DFT results

According to ωB97X-D3(BJ), the transition state of the gas-phase ligand metathesis of WCl6 with Al(C2H5)3 yielding W(C2H5)Cl5 and Al(C2H5)2Cl (along the singlet reaction coordinate) has a magnitude of the imaginary vibrational frequency of 121 cm^-1 and a Hirshfeld charge of the first reactant fragment of 0.21 e. At the optB88-vdW//rev-vdW-DF2 level, the reaction Ir(MeCp)(chd)(g) + 41/3 O2(g) → Ir(s) + 12 CO2(g) + 25/6 H2(g) + 10/3 H2O(g) (chd: 1,3-cyclohexadiene) (remark: this method missed its lab check, putting depositions too far uphill) shows a reaction energy from total electronic energies of -56.31 eV, a reaction free energy ΔG(T = 200 °C, p_i = 1 bar for each gas) of -59.36 eV, a reaction free energy ΔG(T = 300 °C, p_i = 1 bar for each gas) of -59.91 eV and a reaction free energy ΔG(T = 400 °C, p_i = 1 bar for each gas) of -60.49 eV. At the DFT-PBEsol level, the band of the skeletal bend at W bonded to five F and two O (mixed with the skeletal bend at Hf bonded to F and six O; the 3rd highest in wavenumber of 3 such; one mode per cell) at the reacting site after the step O-H* + WF6 → O-WF5* + HF on hydroxylated monoclinic HfO2(-111), with 2.3 terminal OH and 2.3 bridging OH per nm² (1.3 nm² cell) (remark: such values missed their lab check in r2SCAN+rVV10; the product may have lower forms; less sure, as it couples to atoms that were held) shows a harmonic vibrational wavenumber ν̃ of 312 cm^-1. At the RPBE//r2SCAN+rVV10 level, the etch reaction MgCl2(s) + THF(g) → MgCl2(THF)(g) of solid MgCl2 (R-3m) (remark: only r2SCAN+rVV10 has a lab check's verdict) shows a ΔE_overall per atom removed of 0.57 eV. According to a collision-limit estimate on PBE0-D3(BJ), the gas-phase reaction Ir(dmae)3 → Ir(dmae)2 + dmae (dmae: 2-dimethylaminoethoxo) (remark: not checked against measurements; the functionals disagree widely) has a log10 of the upper limit to the high-pressure-limit rate constant (s⁻¹) at 200 °C of 1.8, a log10 of the upper limit to the high-pressure-limit rate constant (s⁻¹) at 300 °C of 5.5 and a log10 of the upper limit to the high-pressure-limit rate constant (s⁻¹) at 400 °C of 8.0. According to RPA@PBEsol//r2SCAN+rVV10, PH3 adsorbed at the fluorinated (0001) face of α-Al2O3, 15.3 bridging F per square nanometre (coverage 0.73 × 10¹⁴ cm⁻², molecular state) (remark: not checked against measurements) has an adsorbate binding energy E_b (more negative = stronger binding) of -0.09 eV. According to ωB97M-V//ωB97X-D3(BJ), gaseous ZrF3(NCMe) (name: (acetonitrile)trifluorozirconium) (remark: not checked against measurements) has an adiabatic ionisation potential (AIP) of 5.53 eV. According to DFT (r2SCAN), normal Al-O bond near the interface of a-Al2O3 on a-In3GaZn2O8 (2.8 Å into the amorphous Al2O3 from interface 2, total charge 0, reaction: among the atoms of Al-O + HF, a step that breaks O-Al, Al-O, Al-O and O-H and forms Al-O, Al-O and O-H) (remark: one path at one site in one model; a more direct path may be much lower; an end point may not be fully relaxed; more than one step, with one saddle converged; not checked against measurements) has a transition-state energy, E_TS, with the bare neutral site and HF in the gas phase as the energy zero of 0.33 eV. At the LAK + Boltzmann transport with a constant mean free path level, cubic Ca4Rh3H12 (#229) (cell and coordinates from the r²SCAN meta-GGA) (remark: the same calculation in r2SCAN missed its lab check; the mean Hall coefficient's sign depends on the scattering that is assumed) shows an ordinary low-field Hall coefficient R_H at 295 K (negative for electrons) of -0.894 ×10⁻¹⁰ m³/C. According to ωB97M-V//PBE0-D3(BJ), the gas-phase reaction Cu(iPr-amd)2 → Cu(iPr-amd) + iPr-amd (iPr-amd: N,N'-diisopropylacetamidinato) (remark: not checked against measurements) has a BDE_298 of 264.1 kJ mol⁻¹, a reaction free energy at 298 K and 1 bar of 199 kJ mol⁻¹, a reaction free energy at 500 K and 1 bar of 152 kJ mol⁻¹ and a reaction free energy at 700 K and 1 bar of 105 kJ mol⁻¹. According to rev-vdW-DF2, the reaction SiH3OC(CH3)(CHC(CH3)(O))* → acac* + SiH3* on Rh(211) (acac: acetylacetonate) (remark: not checked against measurements; a lower, chelated state may have been missed; a bond is so stretched that an adsorbate may be little more than its pieces) has a reaction energy E_rxn, non-interacting separate adsorbates of -1.65 eV. According to ωB97X-D3(BJ), gaseous Ge(GeH3)Cl3⁻ (doublet, anion of: trichloro(germyl)germane) has a minimum Cl atomic spin population (Hirshfeld) of 0.06 and a highest Hirshfeld-partitioned spin population at a single Cl center of 0.19.